Computed values

When the aqueous equilibrium [Sc(H2O)7]³⁺ + C2H6O7P2²⁻ ⇌ [Sc(C2H6O7P2)(H2O)5]⁺ + 2 H2O (ligand, in any protonation state: 1-hydroxyethane-1,1-diphosphonate) is calculated with r2SCAN-D4/SMD//B3LYP-D4 with no outer waters (remark: the same calculation in ωB97M-V/SMD missed its lab check; the method's mean absolute error on like measurements is 8.8 log units), the log10 of the complex formation constant at 25 °C is 22.2.
We ran PBE0-D3(BJ)/SMD//B3LYP-D4 with no outer waters on the aqueous equilibrium [Sc(H2O)7]³⁺ + C2H4NO2⁻ ⇌ [Sc(C2H5NO2)(OH)(H2O)4]²⁺ + 2 H2O (ligand, in any protonation state: glycinate) (remark: the same calculation in ωB97M-V/SMD missed its lab check; the method's mean absolute error on like measurements is 8.8 log units) and found that its log10 of the complex formation constant at 25 °C is 18.2.
We ran DLPNO-CCSD(T)/CBS//B3LYP-D4 plus ωB97M-V/SMD solvation with no outer waters on the reaction [Cd(H2O)7]²⁺ + H3SiO4⁻ ⇌ [Cd(H3SiO4)(H2O)5]⁺ + 2 H2O in aqueous solution (ligand, in any protonation state: silicate) (remark: the same calculation in ωB97M-V/SMD missed its lab check; the method's mean absolute error on like measurements is 9.5 log units) and found that its log10 of the complex formation constant at 25 °C is 10.5.
When the stepwise complex formation equilibrium [MoF3(H2O)3] + F⁻ ⇌ [MoF4(H2O)2]⁻ + H2O in aqueous medium is calculated with ωB97M-V/SMD//B3LYP-D4 with 12 explicit outer waters (remark: this method missed its lab check; the method's mean absolute error on like measurements is 1.8 log units), the log10 of the complex formation constant at 25 °C is -1.3 and the ΔG°_rxn(25 °C) is 7.4 kJ mol⁻¹.
We ran LC-ωPBE-D3(BJ)/SMD//B3LYP-D4 with no outer waters on the aqueous complexation reaction [Pt(H2O)4]2+ + C6H5N3 = [Pt(C6H5N3)(H2O)3]2+ + H2O (ligand, in any protonation state: benzotriazole) (remark: the same calculation in ωB97M-V/SMD missed its lab check; the method's mean absolute error on like measurements is 8.8 log units) and found that its log10 of the complex formation constant at 25 °C is 12.6.
When the aqueous equilibrium [Zn(H2O)6]²⁺ + C2H6O2 ⇌ [Zn(C2H6O2)(H2O)4]²⁺ + 2 H2O (ligand, in any protonation state: ethylene glycol) is calculated with ωB97M-V/SMD//B3LYP-D4 with 12 explicit outer waters plus a DLPNO-CCSD(T) correction found without them (remark: the same calculation in ωB97M-V/SMD missed its lab check; the method's mean absolute error on like measurements is 2.3 log units), the log10 of the complex formation constant at 25 °C is 1.6.
When the aqueous equilibrium [Au(H2O)2]⁺ + CH4N2S ⇌ [Au(CH4N2S)(H2O)]⁺ + H2O (ligand, in any protonation state: thiourea) is calculated with PBE0-D3(BJ)/SMD//B3LYP-D4 with 12 explicit outer waters (remark: the same calculation in ωB97M-V/SMD missed its lab check; the method's mean absolute error on like measurements is 2.2 log units; a structure keeps a stray imaginary mode), the log10 of the complex formation constant at 25 °C is 14.8.
When the aqueous equilibrium [Pb(H2O)6]²⁺ + NO3⁻ ⇌ [Pb(NO3)(H2O)4]⁺ + 2 H2O (ligand, in any protonation state: nitrate) is calculated with DLPNO-CCSD(T)/CBS//B3LYP-D4 plus ωB97M-V/SMD solvation with no outer waters (remark: the same calculation in ωB97M-V/SMD missed its lab check; the method's mean absolute error on like measurements is 9.5 log units), the log10 of the complex formation constant at 25 °C is 2.0.
We ran ωB97M-V/C-PCM//B3LYP-D4 with no outer waters on the reaction [Sn(H2O)5]²⁺ + C2H2N3⁻ ⇌ [Sn(C2H3N3)(OH)(H2O)2]⁺ + 2 H2O in aqueous solution (ligand, in any protonation state: 1,2,4-triazole) (remark: the same calculation in ωB97M-V/SMD missed its lab check) and found that its log10 of the complex formation constant at 25 °C is 21.0.
We ran PBE0-D3(BJ)/SMD//B3LYP-D4 with 12 explicit outer waters on the reaction [In(H2O)6]³⁺ + C2H3O3⁻ ⇌ [In(C2H3O3)(H2O)4]²⁺ + 2 H2O in aqueous solution (ligand, in any protonation state: glycolate) (remark: the same calculation in ωB97M-V/SMD missed its lab check; the method's mean absolute error on like measurements is 2.2 log units) and found that its log10 of the complex formation constant at 25 °C is 5.6.
When the reaction [Fe(H2O)6]³⁺ + C5H7O2⁻ ⇌ [Fe(C5H7O2)(H2O)4]²⁺ + 2 H2O in aqueous solution (ligand, in any protonation state: acetylacetonate) is calculated with PBE0-D3(BJ)/SMD//B3LYP-D4 with no outer waters (remark: the same calculation in ωB97M-V/SMD missed its lab check; the method's mean absolute error on like measurements is 8.8 log units), the log10 of the complex formation constant at 25 °C is 27.7.
When the stepwise complex formation equilibrium [TiF3(H2O)3] + F⁻ ⇌ [TiF4(H2O)2]⁻ + H2O in aqueous medium is calculated with ωB97M-V/SMD//B3LYP-D4 with no outer waters (remark: this method missed its lab check; the method's mean absolute error on like measurements is 8.1 log units), the log10 of the complex formation constant at 25 °C is 14.1 and the ΔG°_rxn(25 °C) is -80.3 kJ mol⁻¹.
We ran r2SCAN-D4/SMD//B3LYP-D4 with no outer waters on the reaction [Mo(H2O)6]³⁺ + NH3 ⇌ [Mo(NH3)(H2O)5]³⁺ + H2O in aqueous solution (remark: the same calculation in ωB97M-V/SMD missed its lab check; the method's mean absolute error on like measurements is 8.8 log units) and found that its log10 of the complex formation constant at 25 °C is 8.4.
When the stepwise complex formation equilibrium [AuCl(H2O)] + Cl⁻ ⇌ [AuCl2]⁻ + H2O in aqueous medium is calculated with PBE0-D3(BJ)/SMD//B3LYP-D4 with 12 explicit outer waters (remark: the same calculation in ωB97M-V/SMD missed its lab check; the method's mean absolute error on like measurements is 2.2 log units), the log10 of the complex formation constant at 25 °C is 5.9.
When the aqueous equilibrium [Ga(H2O)6]³⁺ + CO3²⁻ ⇌ [Ga(HCO3)(OH)(H2O)4]⁺ + H2O (ligand, in any protonation state: carbonate) is calculated with PBE0-D3(BJ)/SMD//B3LYP-D4 with 12 explicit outer waters (remark: the same calculation in ωB97M-V/SMD missed its lab check; the method's mean absolute error on like measurements is 2.2 log units), the log10 of the complex formation constant at 25 °C is 11.2.
We ran r2SCAN-D4/SMD//B3LYP-D4 with no outer waters on [Bi(H2O)8]³⁺ + H3SiO4⁻ ⇌ [Bi(H3SiO4)(H2O)7]²⁺ + H2O in water (ligand, in any protonation state: silicate) (remark: the same calculation in ωB97M-V/SMD missed its lab check; the method's mean absolute error on like measurements is 8.8 log units) and found that its log10 of the complex formation constant at 25 °C is 16.6.